Calculated properties

When Rb$_4$NaMg$_3$F$_{12}$ (Im$\bar{3}$m, no. 229) is calculated with r2SCAN, the magnon stiffness constant D is 431 meV Å² and the exchange stiffness is 0.61 pJ/m.
When La3Co4Al2 (C2/m) is calculated with r2SCAN, the magnon stiffness constant D is 441 meV Å² and the exchange stiffness is 5.2 pJ/m.
We ran r2SCAN on Ba$_3$InTi$_2$O$_9$ (P$\bar{3}$m1, no. 164) and found that its magnon stiffness constant D is 718 meV Å² and its exchange stiffness is 1.4 pJ/m.
We ran r2SCAN on Rb$_6$(AsF$_6$)F$_6$ (R$\bar{3}$, no. 148) and found that its magnon stiffness constant D is 279 meV Å² and its exchange stiffness is 0.24 pJ/m.
We ran r2SCAN on CsAg2CeF8 (I422) and found that its magnon stiffness constant D is 132 meV Å² and its exchange stiffness is 0.25 pJ/m.
We ran r2SCAN on Sc$_2$HfZn$_5$ (I4/mmm, no. 139) and found that its magnon stiffness constant D is 759 meV Å² and its exchange stiffness is 1.2 pJ/m.
When BaPdRuO$_6$ (P312, no. 149) is calculated with r2SCAN, the magnon stiffness constant D is 187 meV Å² and the exchange stiffness is 1.1 pJ/m.
When BaRhO$_3$ (R$\bar{3}$m, no. 166) is calculated with r2SCAN, the magnon stiffness constant D is 300 meV Å² and the exchange stiffness is 1.7 pJ/m.
We ran r2SCAN on CsCr$_2$SnO$_8$ (C2/m, no. 12) and found that its magnon stiffness constant D is 114 meV Å² and its exchange stiffness is 0.22 pJ/m.
We ran r2SCAN on MgCo2In5 (P42/m) and found that its magnon stiffness constant D is 851 meV Å² and its exchange stiffness is 2.1 pJ/m.
When K$_2$CrAs$_2$ (Ibam, no. 72) is calculated with r2SCAN, the magnon stiffness constant D is 253 meV Å² and the exchange stiffness is 1.4 pJ/m.
When Ta$_4$FeRh (P4/mcc, no. 124) is calculated with r2SCAN, the magnon stiffness constant D is 598 meV Å² and the exchange stiffness is 1.9 pJ/m.
We ran r2SCAN on β-TiFeH (Pmma, no. 51) and found that its magnon stiffness constant D is 882 meV Å² and its exchange stiffness is 12 pJ/m.
When K3Ag2MnCl8 (P-3m1) is calculated with r2SCAN, the magnon stiffness constant D is 147 meV Å² and the exchange stiffness is 0.62 pJ/m.
When NiTi$_3$S$_6$ (R$\bar{3}$, no. 148) is calculated with r2SCAN, the magnon stiffness constant D is 3540 meV Å² and the exchange stiffness is 2.3 pJ/m.
When CuNiO2 (P63/mmc) is calculated with r2SCAN, the magnon stiffness constant D is 816 meV Å² and the exchange stiffness is 7.8 pJ/m.